GaCr2AsO8 (Imm2, No. 44) was studied in r2SCAN meta-GGA, where its largest atomic moment equals 1.77 μB, its magnetisation equals 0.41 T, its size of the spin polarisation at Fermi level equals 100 % and its lead of parallel spins over the best other order equals 25 meV per magnetic atom.